DFT results

When Cu₃LiGe₂O₆ [R-3c] (temperature: 300) is calculated with Boltzmann equation in r²SCAN, the average lattice thermal conductivity at room temperature (r2SCAN) is 14.1 W/(m K), the 300 K lattice thermal conductivity (LTC) in the lowest-κ direction from r2SCAN Boltzmann transport calculations is 13.08 W/(m K), the highest-to-lowest directional ratio of lattice thermal conductivity κl at room temperature obtained by solving the BTE with r2SCAN force constants is 1.11, the r2SCAN BTE mode-averaged phonon linewidth normalized by frequency at room temperature is 1.55 % and the off-diagonal share of the lattice thermal conductivity at room temperature from r2SCAN Boltzmann transport is 3.25 %.

We ran Boltzmann equation in r²SCAN on GaBa₃N₃ [P6₃/m] (temperature: 300) and found that its average lattice thermal conductivity at room temperature (r2SCAN) is 2.34 W/(m K), its 300 K lattice thermal conductivity (LTC) in the lowest-κ direction from r2SCAN Boltzmann transport calculations is 1.86 W/(m K), its highest-to-lowest directional ratio of lattice thermal conductivity κl at room temperature obtained by solving the BTE with r2SCAN force constants is 1.77, its r2SCAN BTE mode-averaged phonon linewidth normalized by frequency at room temperature is 3.22 % and its off-diagonal share of the lattice thermal conductivity at room temperature from r2SCAN Boltzmann transport is 9.60 %.

When Gd2MgSiO6 [P21/c] (temperature: 300) is calculated with Boltzmann equation in r²SCAN (remark: without scattering by spins), the average lattice thermal conductivity at room temperature (r2SCAN) is 7.9 W/(m K), the 300 K lattice thermal conductivity (LTC) in the lowest-κ direction from r2SCAN Boltzmann transport calculations is 6.71 W/(m K) and the highest-to-lowest directional ratio of lattice thermal conductivity κl at room temperature obtained by solving the BTE with r2SCAN force constants is 1.31.

We ran Boltzmann equation in r²SCAN on mullite-type Al₄Bi₂O₉ (temperature: 300) and found that its average lattice thermal conductivity at room temperature (r2SCAN) is 9.05 W/(m K), its 300 K lattice thermal conductivity (LTC) in the lowest-κ direction from r2SCAN Boltzmann transport calculations is 8.06 W/(m K), its highest-to-lowest directional ratio of lattice thermal conductivity κl at room temperature obtained by solving the BTE with r2SCAN force constants is 1.25, its mean relative phonon linewidth at room temperature (r2SCAN) is 1.2 % and its off-diagonal share of the lattice thermal conductivity at room temperature from r2SCAN Boltzmann transport is 5.58 %.

We ran Boltzmann equation in r²SCAN on Ga₂GeAs₂ [R3m] (temperature: 300) and found that its average lattice thermal conductivity at room temperature (r2SCAN) is 37.3 W/(m K), its 300 K lattice thermal conductivity (LTC) in the lowest-κ direction from r2SCAN Boltzmann transport calculations is 32.00 W/(m K), its highest-to-lowest directional ratio of lattice thermal conductivity κl at room temperature obtained by solving the BTE with r2SCAN force constants is 1.25, its r2SCAN BTE mode-averaged phonon linewidth normalized by frequency at room temperature is 0.48 % and its off-diagonal share of the lattice thermal conductivity at room temperature from r2SCAN Boltzmann transport is 0.66 %.

We ran Boltzmann equation in r²SCAN on Al₂LiPS₂ [I-4m2] (temperature: 300) and found that its average lattice thermal conductivity at room temperature (r2SCAN) is 39.3 W/(m K), its 300 K lattice thermal conductivity (LTC) in the lowest-κ direction from r2SCAN Boltzmann transport calculations is 15.65 W/(m K), its highest-to-lowest directional ratio of lattice thermal conductivity κl at room temperature obtained by solving the BTE with r2SCAN force constants is 3.26, its r2SCAN BTE mode-averaged phonon linewidth normalized by frequency at room temperature is 0.62 % and its off-diagonal share of the lattice thermal conductivity at room temperature from r2SCAN Boltzmann transport is 0.27 %.

We ran Boltzmann equation in r²SCAN on MgS [P42/mnm] (temperature: 300) and found that its average lattice thermal conductivity at room temperature (r2SCAN) is 21.0 W/(m K), its 300 K lattice thermal conductivity (LTC) in the lowest-κ direction from r2SCAN Boltzmann transport calculations is 18.39 W/(m K), its highest-to-lowest directional ratio of lattice thermal conductivity κl at room temperature obtained by solving the BTE with r2SCAN force constants is 1.42, its r2SCAN BTE mode-averaged phonon linewidth normalized by frequency at room temperature is 0.89 % and its off-diagonal share of the lattice thermal conductivity at room temperature from r2SCAN Boltzmann transport is 0.78 %.

When GaInZnGeN₄ [I-4] (temperature: 300) is calculated with Boltzmann equation in r²SCAN, the average lattice thermal conductivity at room temperature (r2SCAN) is 56.6 W/(m K), the 300 K lattice thermal conductivity (LTC) in the lowest-κ direction from r2SCAN Boltzmann transport calculations is 50.79 W/(m K), the highest-to-lowest directional ratio of lattice thermal conductivity κl at room temperature obtained by solving the BTE with r2SCAN force constants is 1.17, the r2SCAN BTE mode-averaged phonon linewidth normalized by frequency at room temperature is 0.37 % and the off-diagonal share of the lattice thermal conductivity at room temperature from r2SCAN Boltzmann transport is 0.20 %.

When OsYb₂H₆ [Fm-3m] (temperature: 300) is calculated with Boltzmann equation in r²SCAN, the average lattice thermal conductivity at room temperature (r2SCAN) is 8.97 W/(m K), the 300 K lattice thermal conductivity (LTC) in the lowest-κ direction from r2SCAN Boltzmann transport calculations is 8.97 W/(m K), the highest-to-lowest directional ratio of lattice thermal conductivity κl at room temperature obtained by solving the BTE with r2SCAN force constants is 1.00, the mean relative phonon linewidth at room temperature (r2SCAN) is 3.9 % and the off-diagonal share of the lattice thermal conductivity at room temperature from r2SCAN Boltzmann transport is 2.00 %.

We ran Boltzmann equation in r²SCAN on NbSnBaKO₆ [F-43m] (temperature: 300) and found that its average lattice thermal conductivity at room temperature (r2SCAN) is 9 W/(m K), its 300 K lattice thermal conductivity (LTC) in the lowest-κ direction from r2SCAN Boltzmann transport calculations is 9.04 W/(m K), its highest-to-lowest directional ratio of lattice thermal conductivity κl at room temperature obtained by solving the BTE with r2SCAN force constants is 1.00, its r2SCAN BTE mode-averaged phonon linewidth normalized by frequency at room temperature is 1.60 % and its off-diagonal share of the lattice thermal conductivity at room temperature from r2SCAN Boltzmann transport is 5.00 %.

We ran Boltzmann equation in r²SCAN on Ge9Si [R3m] (temperature: 300) and found that its average lattice thermal conductivity at room temperature (r2SCAN) is 45.6 W/(m K), its 300 K lattice thermal conductivity (LTC) in the lowest-κ direction from r2SCAN Boltzmann transport calculations is 34.62 W/(m K), its highest-to-lowest directional ratio of lattice thermal conductivity κl at room temperature obtained by solving the BTE with r2SCAN force constants is 1.47, its r2SCAN BTE mode-averaged phonon linewidth normalized by frequency at room temperature is 0.39 % and its off-diagonal share of the lattice thermal conductivity at room temperature from r2SCAN Boltzmann transport is 0.30 %.

When TiRa₂Si₂O₈ [P4bm] (temperature: 300) is calculated with Boltzmann equation in r²SCAN, the average lattice thermal conductivity at room temperature (r2SCAN) is 1.56 W/(m K), the 300 K lattice thermal conductivity (LTC) in the lowest-κ direction from r2SCAN Boltzmann transport calculations is 0.99 W/(m K), the highest-to-lowest directional ratio of lattice thermal conductivity κl at room temperature obtained by solving the BTE with r2SCAN force constants is 1.87, the r2SCAN BTE mode-averaged phonon linewidth normalized by frequency at room temperature is 3.52 % and the off-diagonal share of the lattice thermal conductivity at room temperature from r2SCAN Boltzmann transport is 31.19 %.

We ran Boltzmann equation in r²SCAN on Al2CTe [I-42d] (temperature: 300) and found that its average lattice thermal conductivity at room temperature (r2SCAN) is 20.6 W/(m K), its 300 K lattice thermal conductivity (LTC) in the lowest-κ direction from r2SCAN Boltzmann transport calculations is 19.52 W/(m K), its highest-to-lowest directional ratio of lattice thermal conductivity κl at room temperature obtained by solving the BTE with r2SCAN force constants is 1.16, its r2SCAN BTE mode-averaged phonon linewidth normalized by frequency at room temperature is 0.49 % and its off-diagonal share of the lattice thermal conductivity at room temperature from r2SCAN Boltzmann transport is 0.82 %.

We ran Boltzmann equation in r²SCAN on MoWMgN₄ [P2/m] (temperature: 300) and found that its average lattice thermal conductivity at room temperature (r2SCAN) is 58.2 W/(m K), its 300 K lattice thermal conductivity (LTC) in the lowest-κ direction from r2SCAN Boltzmann transport calculations is 30.14 W/(m K), its highest-to-lowest directional ratio of lattice thermal conductivity κl at room temperature obtained by solving the BTE with r2SCAN force constants is 2.92, its r2SCAN BTE mode-averaged phonon linewidth normalized by frequency at room temperature is 0.37 % and its off-diagonal share of the lattice thermal conductivity at room temperature from r2SCAN Boltzmann transport is 0.27 %.

When Zr₅Mg₂O₁₂ [P-1] (temperature: 300) is calculated with Boltzmann equation in r²SCAN, the average lattice thermal conductivity at room temperature (r2SCAN) is 4.18 W/(m K), the 300 K lattice thermal conductivity (LTC) in the lowest-κ direction from r2SCAN Boltzmann transport calculations is 3.45 W/(m K), the highest-to-lowest directional ratio of lattice thermal conductivity κl at room temperature obtained by solving the BTE with r2SCAN force constants is 1.46, the r2SCAN BTE mode-averaged phonon linewidth normalized by frequency at room temperature is 3.18 % and the off-diagonal share of the lattice thermal conductivity at room temperature from r2SCAN Boltzmann transport is 17.12 %.

When V₄BeSe₇S [R3m] (temperature: 300) is calculated with Boltzmann equation in r²SCAN (remark: without scattering by spins), the average lattice thermal conductivity at room temperature (r2SCAN) is 9.9 W/(m K), the 300 K lattice thermal conductivity (LTC) in the lowest-κ direction from r2SCAN Boltzmann transport calculations is 9.82 W/(m K) and the highest-to-lowest directional ratio of lattice thermal conductivity κl at room temperature obtained by solving the BTE with r2SCAN force constants is 1.02.

When Cs₂Nd₂SeO₆TeI₄ [P2₁/m] (temperature: 300) is calculated with Boltzmann equation in r²SCAN, the average lattice thermal conductivity at room temperature (r2SCAN) is 0.38 W/(m K), the 300 K lattice thermal conductivity (LTC) in the lowest-κ direction from r2SCAN Boltzmann transport calculations is 0.23 W/(m K), the highest-to-lowest directional ratio of lattice thermal conductivity κl at room temperature obtained by solving the BTE with r2SCAN force constants is 1.95, the r2SCAN BTE mode-averaged phonon linewidth normalized by frequency at room temperature is 6.80 % and the off-diagonal share of the lattice thermal conductivity at room temperature from r2SCAN Boltzmann transport is 40.00 %.

When RuKO₃ [Pm-3m] (temperature: 300) is calculated with Boltzmann equation in r²SCAN (remark: without scattering by spins), the average lattice thermal conductivity at room temperature (r2SCAN) is 13.6 W/(m K), the 300 K lattice thermal conductivity (LTC) in the lowest-κ direction from r2SCAN Boltzmann transport calculations is 13.57 W/(m K) and the highest-to-lowest directional ratio of lattice thermal conductivity κl at room temperature obtained by solving the BTE with r2SCAN force constants is 1.00.

When SnMg₂O₄ [Cmmm] (temperature: 300) is calculated with Boltzmann equation in r²SCAN, the average lattice thermal conductivity at room temperature (r2SCAN) is 6.8 W/(m K), the 300 K lattice thermal conductivity (LTC) in the lowest-κ direction from r2SCAN Boltzmann transport calculations is 4.37 W/(m K), the highest-to-lowest directional ratio of lattice thermal conductivity κl at room temperature obtained by solving the BTE with r2SCAN force constants is 2.53, the r2SCAN BTE mode-averaged phonon linewidth normalized by frequency at room temperature is 4.20 % and the off-diagonal share of the lattice thermal conductivity at room temperature from r2SCAN Boltzmann transport is 6.00 %.

When ZnS [P4₂/mnm] (temperature: 300) is calculated with Boltzmann equation in r²SCAN, the average lattice thermal conductivity at room temperature (r2SCAN) is 16.7 W/(m K), the 300 K lattice thermal conductivity (LTC) in the lowest-κ direction from r2SCAN Boltzmann transport calculations is 14.92 W/(m K), the highest-to-lowest directional ratio of lattice thermal conductivity κl at room temperature obtained by solving the BTE with r2SCAN force constants is 1.37, the r2SCAN BTE mode-averaged phonon linewidth normalized by frequency at room temperature is 1.99 % and the off-diagonal share of the lattice thermal conductivity at room temperature from r2SCAN Boltzmann transport is 0.73 %. Experimentally, ZnS (zincblende, F-43m) has a thermal conductivity of 0.264 W/(cm K) (273 K).

We ran Boltzmann equation in r²SCAN on Zn₂BeSiAsPSe₂ [Pmm2] (temperature: 300) and found that its average lattice thermal conductivity at room temperature (r2SCAN) is 20.8 W/(m K), its 300 K lattice thermal conductivity (LTC) in the lowest-κ direction from r2SCAN Boltzmann transport calculations is 14.17 W/(m K), its highest-to-lowest directional ratio of lattice thermal conductivity κl at room temperature obtained by solving the BTE with r2SCAN force constants is 1.75, its r2SCAN BTE mode-averaged phonon linewidth normalized by frequency at room temperature is 0.62 % and its off-diagonal share of the lattice thermal conductivity at room temperature from r2SCAN Boltzmann transport is 0.36 %.

We ran Boltzmann equation in r²SCAN on Ta₂YbO₆ [Pnma] (temperature: 300) and found that its average lattice thermal conductivity at room temperature (r2SCAN) is 7.06 W/(m K), its 300 K lattice thermal conductivity (LTC) in the lowest-κ direction from r2SCAN Boltzmann transport calculations is 5.33 W/(m K), its highest-to-lowest directional ratio of lattice thermal conductivity κl at room temperature obtained by solving the BTE with r2SCAN force constants is 1.90, its mean relative phonon linewidth at room temperature (r2SCAN) is 1.7 % and its off-diagonal share of the lattice thermal conductivity at room temperature from r2SCAN Boltzmann transport is 6.20 %.

When K3LiSi4 [Pnma] (temperature: 300) is calculated with Boltzmann equation in r²SCAN, the average lattice thermal conductivity at room temperature (r2SCAN) is 0.57 W/(m K), the 300 K lattice thermal conductivity (LTC) in the lowest-κ direction from r2SCAN Boltzmann transport calculations is 0.54 W/(m K), the highest-to-lowest directional ratio of lattice thermal conductivity κl at room temperature obtained by solving the BTE with r2SCAN force constants is 1.10, the r2SCAN BTE mode-averaged phonon linewidth normalized by frequency at room temperature is 4.90 % and the off-diagonal share of the lattice thermal conductivity at room temperature from r2SCAN Boltzmann transport is 35.00 %.

When MoMg₃N₄ [I-42m] (temperature: 300) is calculated with Boltzmann equation in r²SCAN, the average lattice thermal conductivity at room temperature (r2SCAN) is 42.3 W/(m K), the 300 K lattice thermal conductivity (LTC) in the lowest-κ direction from r2SCAN Boltzmann transport calculations is 40.93 W/(m K), the highest-to-lowest directional ratio of lattice thermal conductivity κl at room temperature obtained by solving the BTE with r2SCAN force constants is 1.05, the r2SCAN BTE mode-averaged phonon linewidth normalized by frequency at room temperature is 0.48 % and the off-diagonal share of the lattice thermal conductivity at room temperature from r2SCAN Boltzmann transport is 0.46 %.

We ran Boltzmann equation in r²SCAN on IrSn₂O₆ [P4₂/mnm] (temperature: 300) (remark: without scattering by spins) and found that its average lattice thermal conductivity at room temperature (r2SCAN) is 34.4 W/(m K), its 300 K lattice thermal conductivity (LTC) in the lowest-κ direction from r2SCAN Boltzmann transport calculations is 30.34 W/(m K) and its highest-to-lowest directional ratio of lattice thermal conductivity κl at room temperature obtained by solving the BTE with r2SCAN force constants is 1.40.

When scheelite-type HfGeO₄ (temperature: 300) is calculated with Boltzmann equation in r²SCAN, the average lattice thermal conductivity at room temperature (r2SCAN) is 12.4 W/(m K), the 300 K lattice thermal conductivity (LTC) in the lowest-κ direction from r2SCAN Boltzmann transport calculations is 9.62 W/(m K), the highest-to-lowest directional ratio of lattice thermal conductivity κl at room temperature obtained by solving the BTE with r2SCAN force constants is 1.43, the r2SCAN BTE mode-averaged phonon linewidth normalized by frequency at room temperature is 1.08 % and the off-diagonal share of the lattice thermal conductivity at room temperature from r2SCAN Boltzmann transport is 3.01 %.

We ran Boltzmann equation in r²SCAN on SnPdTi [P6₃mc] (temperature: 300) and found that its average lattice thermal conductivity at room temperature (r2SCAN) is 8.27 W/(m K), its r2SCAN BTE mode-averaged phonon linewidth normalized by frequency at room temperature is 0.66 % and its off-diagonal share of the lattice thermal conductivity at room temperature from r2SCAN Boltzmann transport is 2.32 %.

When FeYLiH₆ [F-43m] (temperature: 300) is calculated with Boltzmann equation in r²SCAN, the average lattice thermal conductivity at room temperature (r2SCAN) is 4.15 W/(m K), the 300 K lattice thermal conductivity (LTC) in the lowest-κ direction from r2SCAN Boltzmann transport calculations is 4.15 W/(m K), the highest-to-lowest directional ratio of lattice thermal conductivity κl at room temperature obtained by solving the BTE with r2SCAN force constants is 1.00, the mean relative phonon linewidth at room temperature (r2SCAN) is 4.7 % and the off-diagonal share of the lattice thermal conductivity at room temperature from r2SCAN Boltzmann transport is 5.00 %.

When Zn₂AsN₃ [Cmc2₁] (temperature: 300) is calculated with Boltzmann equation in r²SCAN, the average lattice thermal conductivity at room temperature (r2SCAN) is 38.0 W/(m K), the 300 K lattice thermal conductivity (LTC) in the lowest-κ direction from r2SCAN Boltzmann transport calculations is 36.77 W/(m K), the highest-to-lowest directional ratio of lattice thermal conductivity κl at room temperature obtained by solving the BTE with r2SCAN force constants is 1.09, the r2SCAN BTE mode-averaged phonon linewidth normalized by frequency at room temperature is 1.02 % and the off-diagonal share of the lattice thermal conductivity at room temperature from r2SCAN Boltzmann transport is 0.56 %.

We ran Boltzmann equation in r²SCAN on Al2H3F3 [R32] (temperature: 300) and found that its average lattice thermal conductivity at room temperature (r2SCAN) is 18.8 W/(m K), its 300 K lattice thermal conductivity (LTC) in the lowest-κ direction from r2SCAN Boltzmann transport calculations is 16.32 W/(m K), its highest-to-lowest directional ratio of lattice thermal conductivity κl at room temperature obtained by solving the BTE with r2SCAN force constants is 1.45, its r2SCAN BTE mode-averaged phonon linewidth normalized by frequency at room temperature is 0.97 % and its off-diagonal share of the lattice thermal conductivity at room temperature from r2SCAN Boltzmann transport is 0.87 %.

We ran Boltzmann equation in r²SCAN on ordered Ge₀.₇₅Si₀.₂₅O₂ [Pmmm] (temperature: 300) and found that its average lattice thermal conductivity at room temperature (r2SCAN) is 38.8 W/(m K), its 300 K lattice thermal conductivity (LTC) in the lowest-κ direction from r2SCAN Boltzmann transport calculations is 29.89 W/(m K), its highest-to-lowest directional ratio of lattice thermal conductivity κl at room temperature obtained by solving the BTE with r2SCAN force constants is 1.76, its r2SCAN BTE mode-averaged phonon linewidth normalized by frequency at room temperature is 0.89 % and its off-diagonal share of the lattice thermal conductivity at room temperature from r2SCAN Boltzmann transport is 1.35 %.

When TaLaO₄ [P2₁/c] (temperature: 300) is calculated with Boltzmann equation in r²SCAN, the average lattice thermal conductivity at room temperature (r2SCAN) is 2.2 W/(m K), the 300 K lattice thermal conductivity (LTC) in the lowest-κ direction from r2SCAN Boltzmann transport calculations is 1.30 W/(m K), the highest-to-lowest directional ratio of lattice thermal conductivity κl at room temperature obtained by solving the BTE with r2SCAN force constants is 2.45, the mean relative phonon linewidth at room temperature (r2SCAN) is 2.8 % and the off-diagonal share of the lattice thermal conductivity at room temperature from r2SCAN Boltzmann transport is 37.14 %.